First-principles data

Task: estimate the r2SCAN+rVV10 on rescaled r2SCAN geometries result for Br migration by the interstitial mechanism in IrSi (Pnma) (at rest Br takes a site of Si and pushes that atom out) (remark: not checked against measurements; the lowest interstitial has a host atom off its site, which may take a high barrier to reach; the small cell strains the interstitial, raising its energy; the small cell strains the saddle, raising its energy).
Answer: classical energy barrier to three-dimensional migration (no ZPE) 1.63 eV and 3D diffusion barrier with r2SCAN zero-point correction 1.62 eV